r2SCAN meta-GGA run on YRu2GeC (Cmcm), La substituting for Y, 25% La finished: electronic density of states near the Fermi level (within about 0.4 eV) = 0.572 states/eV per atom
HSE06 hybrid DFT run on IrAgCu₆ (P4/mmm), neutral Cu vacancy (V_Cu) (next to 4 Ag and 8 Cu), supercell size: 32 atoms finished: electronic density of states near the Fermi level (within about 0.4 eV) = 0.326 states/eV per atom
HSEsol run on TaPd₉Zn₂ (P4/mmm) finished: electronic density of states near the Fermi level (within about 0.4 eV) = 0.498 states/eV per atom
r2SCAN meta-GGA run on RhPtNi₂Ge₂ (P4mm), Al substituting for Ge (Al_Ge) (next to 4 Ni, 4 Pt and 1 Rh), 12.5% Al doping finished: electronic density of states near the Fermi level (within about 0.4 eV) = 0.531 states/eV per atom
r2SCAN+SOC run on In₆N₂P₃Sb (Pm) finished: electronic density of states near the Fermi level (within about 0.4 eV) = 0.084 states/eV per atom
HISS run on Sr2Rh4CuSb3 (C222), Co substituting for Rh (site 1 of 3), 1 in 12 finished: electronic density of states near the Fermi level (within about 0.4 eV) = 0.419 states/eV per atom, degree of spin polarisation around E_F = -3.49 %, total magnetization of the cell = 1.452 μ_B, maximum local spin moment = 1.878 μ_B
SOGGA run on Cu₂HgGeSe₂Te₂ (C2), Tl substituting for Hg (Tl_Hg), 1 out of 4 finished: electronic density of states near the Fermi level (within about 0.4 eV) = 0.141 states/eV per atom
DFT (PBEsol) run on Zr₂Si (I4/mcm), In substituting for Si (In_Si), 1 out of 8 finished: electronic density of states near the Fermi level (within about 0.4 eV) = 0.675 states/eV per atom
DFT (PBEsol) run on RuPdP (F-43m), Co substituting for Pd (Co_Pd), 1 out of 8 finished: electronic density of states near the Fermi level (within about 0.4 eV) = 0.504 states/eV per atom
DFT (PBEsol) run on LuTi₇Co₈ (I4/mmm), small pair separation finished: electronic density of states near the Fermi level (within about 0.4 eV) = 1.080 states/eV per atom, degree of spin polarisation around E_F = 5.79 %, total magnetization of the cell = 8.336 μ_B, maximum local spin moment = 0.668 μ_B, pair interaction energy E_int (negative values indicate attraction) = -0.206 eV
DFT (PBEsol) run on Ca₂RhAl₃ (P6₃/mmc) finished: electronic density of states near the Fermi level (within about 0.4 eV) = 0.497 states/eV per atom
DFT-LDA run on Cu₈In₃Sn (Cm), neutral Cu vacancy (V_Cu) (site 4 of 4), supercell size: 36 atoms finished: electronic density of states near the Fermi level (within about 0.4 eV) = 0.263 states/eV per atom
DFT (PBEsol) run on TaCuGaAl (Pmmm) finished: electronic density of states near the Fermi level (within about 0.4 eV) = 0.261 states/eV per atom
DFT (PBEsol) run on Pd₅Cu₅B₂ (F-43m), Ga substituting for B (Ga_B), 1 out of 4 finished: electronic density of states near the Fermi level (within about 0.4 eV) = 0.318 states/eV per atom
DFT (PBEsol) run on RuCo2CuAl4 (P4/mmm), Au substituting for Co (site 1 of 2), 1 in 8 finished: electronic density of states near the Fermi level (within about 0.4 eV) = 0.368 states/eV per atom
rVV10 run on BiSb₂GaTe₆ (Cm), neutral Te vacancy (V_Te) (site 4 of 6), supercell size: 30 atoms (remark: doubtful: the average over energy may be far from the value at the Fermi level itself, and can even change the other way) finished: electronic density of states near the Fermi level (within about 0.4 eV) = 0.316 states/eV per atom
WC run on Ta₂Mo₃ (R-3m), neutral Mo vacancy (V_Mo) (next to 4 Mo and 4 Ta), supercell size: 35 atoms finished: electronic density of states near the Fermi level (within about 0.4 eV) = 0.635 states/eV per atom
HSE06 hybrid DFT run on Sr₄Bi₂Sb (I-42d), neutral interstitial Sr (Srᵢ), supercell size: 28 atoms finished: electronic density of states near the Fermi level (within about 0.4 eV) = 0.450 states/eV per atom
DFT (PBEsol) run on U₂PN₂ (I4/mmm) finished: electronic density of states near the Fermi level (within about 0.4 eV) = 1.501 states/eV per atom, degree of spin polarisation around E_F = 60.84 %, elastic constant C11 = 288.4 GPa, elastic constant C12 = 71.43 GPa, elastic constant C13 = 36.38 GPa, elastic constant C33 = 82.27 GPa
HSEsol run on Ta₁₆Ru₂C₉ (C2/m), mid pair finished: electronic density of states near the Fermi level (within about 0.4 eV) = 0.309 states/eV per atom
rMS-RPBEl run on CoNi₅Al₉ (R3) finished: electronic density of states near the Fermi level (within about 0.4 eV) = 0.340 states/eV per atom
r2SCAN meta-GGA run on MnCr₂GeSe₆ (R3) finished: electronic density of states near the Fermi level (within about 0.4 eV) = 0.345 states/eV per atom, degree of spin polarisation around E_F = 39.10 %, maximum local spin moment = 4.019 μ_B
DFT (PBEsol) run on MgLaY (I4mm), Cd substituting for Mg (Cd_Mg), 1 out of 9 finished: electronic density of states near the Fermi level (within about 0.4 eV) = 1.172 states/eV per atom
HSE12s run on Y₂Sn₃Sb (I4₁/amd), neutral Y vacancy (V_Y), supercell size: 24 atoms finished: electronic density of states near the Fermi level (within about 0.4 eV) = 0.415 states/eV per atom